First-principles data

Q: What does r2SCAN meta-GGA give for Sr2PtGa (P21/m, No. 11)?
A: The ρλ along the worst axis is 67.1 ×10⁻¹⁶ Ω m² and the degree of transport spin polarisation is -20 %.

Task: estimate the r²SCAN shifted to the HSE06 gap result for Na2Al2Se3 (C2/m, No. 12).
Answer: refractive index in the long-wavelength limit 2.28, electronic part of the relative permittivity (ε_el) 5.21, n(589 nm) 2.43, long-wavelength refractive-index anisotropy 0.067, refractive-index anisotropy at 589 nm 0.057 and Abbe number V_d 11

Task: estimate the HSE06 hybrid DFT result for Ca2AgTeO6 (P1, No. 1).
Answer: computed direct band gap 2.05 eV and computed band gap including spin-orbit coupling 1.94 eV

Q: What does r2SCAN meta-GGA give for ScZn11 (I41/amd)?
A: The elastic tensor component C11 is 170 GPa, the elastic tensor component C12 is 64.3 GPa, the elastic tensor component C13 is 56.0 GPa, the elastic tensor component C33 is 183 GPa, the elastic tensor component C44 is 40.1 GPa and the elastic tensor component C66 is 27.1 GPa.

Q: What does r²SCAN+rVV10 shifted to the HSE06 gap give for C16H11N5S2 (P-1)?
A: The refractive index n at 38° from [010] (λ = 589 nm) is 1.67, the refractive index n at 48° from [100] (λ = 589 nm) is 2.21 and the refractive index at 17° from [001] at a wavelength of 589 nm is 2.50.

Q: What does r2SCAN meta-GGA give for BaLaCuS3 (Pnma, No. 62)?
A: The copper 3d band centre (filled states only, valence band top at zero) is -1.77 eV, the number of electrons in occupied 3p states per S atom is 5.0 and the sulfur 3p band centre (filled states only, valence band top at zero) is -2.78 eV.

Task: estimate the r2SCAN meta-GGA result for SrIn2(P2O7)2 (C2/c, No. 15).
Answer: effective electron mass at 9° to the ab-plane normal 0.49 m0, conduction-band effective mass at 9° from the a axis 0.56 m0 and electron m* (∥ b) 0.58 m0

Task: estimate the r2SCAN meta-GGA result for Li3Ga2 (R-3m, No. 166).
Answer: unscreened plasma energy of the conduction electrons 5.72 eV, minimum unscreened plasma energy over polarizations 5.33 eV, lowest plasmon energy 1.38 eV, above-plasmon transparency window width 0.00 eV, solar absorptance of an opaque sample 45 % and visible light transmission (VLT) through a 10 nm film 23 %